An O atom (bonded to 2 In and 1 Zn; 3.20 Å from the defect) at an O vacancy with one H 2.3 Å away (charge -1; as H on metal; the missing O was bonded to 1 In and 3 Zn; the metals nearest to the vacant site are In at 1.5 Å, Zn at 1.7 Å, Zn at 1.9 Å, Zn at 2.4 Å and Zn at 3.4 Å) in amorphous oxide of In and Zn in the atomic ratio 1:1 was studied in DFT-r2SCAN (remark: not checked against measurements; a learned potential made the glass; it may ionize in a larger cell; metals trap two of the electrons, and in HSE06 such forms are almost never as stable as charge +1; without the cell's charged background, about 0.2 eV higher per unit of positive charge; with the core hole its sign may differ), where its initial-state chemical shift of the O 1s binding energy from its mean in the defect-free film equals 0.25 eV and its initial-state O 1s core-level binding energy shift relative to the same atom in the defect-free structure equals 0.35 eV.
Within DFT-r2SCAN, an O atom (bonded to 3 In and 1 Ga; 2.93 Å from the defect) at interstitial H (charge -1; as H on metal; nearest metals In at 1.8 Å, In at 2.1 Å, In at 2.8 Å, Ga at 3.1 Å and In at 3.2 Å) in a-InGaZnO (In:Ga:Zn = 2:1:1) (remark: not checked against measurements; a learned potential made the glass; usually not the lowest form at this charge; without the cell's charged background, about 0.2 eV higher per unit of positive charge; with the core hole its sign may differ) is found to have an initial-state chemical shift of the O 1s binding energy from its mean in the defect-free film of -0.13 eV and an initial-state O 1s core-level binding energy shift relative to the same atom in the defect-free structure of -0.03 eV.
An O atom (bonded to 2 In and 2 Zn; 2.67 Å from the defect) at interstitial H (charge -1; as a hydroxyl; nearest metals Zn at 2.5 Å, In at 2.5 Å, Zn at 2.5 Å, Zn at 2.6 Å and In at 2.7 Å) in a-InGaZnO (In:Ga:Zn = 2:1:3) was studied in DFT-r2SCAN (remark: not checked against measurements; a learned potential made the glass; it may ionize in a larger cell; metals trap two of the electrons, and in HSE06 such forms are almost never as stable as charge +1; without the cell's charged background, about 0.2 eV higher per unit of positive charge; with the core hole its sign may differ), where its initial-state chemical shift of the O 1s binding energy from its mean in the defect-free film equals -0.22 eV and its initial-state O 1s core-level binding energy shift relative to the same atom in the defect-free structure equals -0.24 eV.
Within DFT-r2SCAN, an O atom (bonded to 2 Ga and 1 Zn; 3.85 Å from the defect) at an O vacancy with one H 2.6 Å away (charge -1; as H on metal; the missing O was bonded to 4 Zn; the metals nearest to the vacant site are Zn at 1.5 Å, Zn at 1.6 Å, Zn at 1.8 Å, Zn at 2.1 Å and Zn at 3.5 Å) in amorphous oxide of Ga and Zn in the atomic ratio 1:2 (remark: not checked against measurements; a learned potential made the glass; metals trap two of the electrons, and in HSE06 such forms are almost never as stable as charge +1; without the cell's charged background, about 0.2 eV higher per unit of positive charge; with the core hole its sign may differ) is found to have an initial-state chemical shift of the O 1s binding energy from its mean in the defect-free film of -0.03 eV and an initial-state O 1s core-level binding energy shift relative to the same atom in the defect-free structure of 0.00 eV.